Computed values

SiO2/Si3N4, Si atom (bonded to 4 N at 1.66 to 1.74 Å; 3.1 Å from the defect's centre; 6.8 Å into the amorphous Si3N4 from the other interface) at an N vacancy (charge -3; 4.6 Å into the amorphous Si3N4 from the interface) in a stack by HSE06 hybrid DFT (remark: one small model of the interface; atoms move off their sites) → intrinsic-atomic-orbital (IAO) charge of Si (ground state) 1.49 e
SiO2/4H-SiC(1-100), Si atom (bonded to 4 O at 1.59 to 1.77 Å; 3.9 Å from the defect's centre; 3.0 Å into the amorphous SiO2 from the interface) at an O vacancy (charge +2; 4.6 Å into the amorphous SiO2 from the interface) in a stack by HSE06 hybrid DFT (remark: one small model of the interface; atoms move off their sites) → intrinsic-atomic-orbital (IAO) charge of Si (ground state) 1.84 e